compound, space group, theory, remark, magnetic moment [μB/atom], experiment
LiN₂, P6₃/mmc, r2SCAN, -, 0.00, -
H₃O₅ZnAs, P1, r2SCAN, -, 0.00, -
Ag3Sb, P63/mmc, PBEsol, -, 0.00, -
norrishite (K₀.₅Li₀.₅MnSi₂O₆), -, r2SCAN+U, -, 0.00, -
PaCo2Ge2, I4/mmm, r2SCAN, -, 0.23, -
TiCu₂S₂, P3̄m1, r2SCAN+rVV10, -, 0.00, -
Mn4Rh4PdSb, C2/m, r2SCAN+rVV10, -, 1.90, -
Na2Fe3F8, R3m, PBE, -, 0.00, -
AlMnAu₂, P4/mmm, r2SCAN, -, 0.00, "AlMnAu2 (L21, Fm-3m): saturation moment per atom 1.05 μB (spontaneous magnetisation at 4.2 or 5 K)"
cubic calcium zirconium trioxide, -, r2SCAN, -, 0.00, -
SnCu₂Tl₂Se₄, Fmm2, r2SCAN+rVV10, -, 0.00, -
Mo₆SnS₈, R3̄, PBEsol, -, 0.00, -
IrSbP, Pc, r2SCAN, -, 0.00, -
Al₂LiBrCl₆, Cc, r2SCAN+rVV10, -, 0.00, -
Ir₃HoB, Pm3̄m, PBE, 4f moments left out, 0.00, -
Zn₂IrSc, F4̄3m, PBE, -, 0.00, -
Ta3CAs, Cmcm, r2SCAN, -, 0.00, -
Ca13Ni2Zn4, Immm, r2SCAN, -, 0.00, -
Ag₂Pt₆B, Fm3̄m, r2SCAN, -, 0.00, -
Ca3Lu2Ge3, P63/mcm, r2SCAN, -, 0.00, -
TaTlSe₃, P6₃mc, r2SCAN+rVV10, -, 0.00, -
Pd₄Ca₃B₄C₃, I4/mmm, r2SCAN+rVV10, -, 0.00, -
PtLi₂Te, F4̄3m, r2SCAN+rVV10, -, 0.00, -
ZnLi₂B₂O₅, P2₁/c, HSE06, -, 0.00, -
Ni₃Ca₂O₆, C2/m, r2SCAN+rVV10, -, 0.00, -
Rb2SbBrCl4, Cm, r2SCAN+rVV10, -, 0.00, -
AgMnF4, R-3, PBE, -, 0.67, -
SnMnNiO₄, Imma, r2SCAN+U, -, 0.43, -
Y₂TlCl₇, R3̄, HSE06, -, 0.00, -
NaBeP, P4/nmm, LAK, -, 0.00, -
Ti3MoB2, Amm2, r2SCAN, -, 0.10, -
Bi₂LuO₄Br, P4/mmm, r2SCAN, -, 0.00, -